In$_6$SbAs$_2$P$_3$ in #157, Pb$_{\mathrm{In}}$ defect (next to 1 As and 3 P), doped with 16.7% lead | DFT-r2SCAN | a-axis lattice constant: 7.529 Å | cell parameter along the c axis: 7.137 Å | doped-site bond distance d$_{avg}$, averaged over the 4 nearest neighbours: 2.811 Å | ΔV/V (per-atom volumes): 3.921 %